Calculated properties

optB88-vdW//rev-vdW-DF2 gives the reaction Rh(C2H4)2(Cp)* + H* → Rh(C2H4)2* + CpH* on Rh(211) precovered with 11.2 H per nm² (1.78 nm² cell) (remark: the same calculation in rev-vdW-DF2 missed its lab check on clean surfaces' barriers; only an estimate, as no saddle converged; the clean surface's cell may differ in width; the clean surface's value is doubtful; it binds differently on the clean surface) an energy of the transition state less that on the clean surface, both relative to the gas of 0.85 eV.
RPBE//rev-vdW-DF2 predicts that the reaction MoH2Cp2* + O* → MoH2(cyclo[CCHCHCHCH])(Cp)* + OH* on Mo(321) precovered with 10.8 O per nm² (1.67 nm² cell) (remark: the barrier may be far too high, as the path may not begin at the reactant's lowest pose; the clean surface's cell may differ in width; it binds differently on the clean surface) has an energy of the transition state less that on the clean surface, both relative to the gas of 4.23 eV.
rev-vdW-DF2 predicts that the surface reaction N2H4(ad) → NH2NH(ad) + H(ad) on ethylbenzene-modified Ru(10-15) (1.8 molecules nm⁻²) (1.69 nm² cell, PhEt: ethylbenzene) (remark: this method missed its lab check on clean surfaces' barriers; the clean surface's cell may differ in width) has an energy of the transition state less that on the clean surface, both relative to the gas of 0.56 eV.
RPBE//rev-vdW-DF2 predicts that the reaction Ir(acac)(CO)2* → Ir(CO)2* + acac* on Ir(111) precovered with 15.5 Zn per nm² (1.61 nm² cell, acac: acetylacetonate) (remark: DFT didn't follow the whole path; it binds differently on the clean surface) has an energy of the transition state less that on the clean surface, both relative to the gas of 1.54 eV.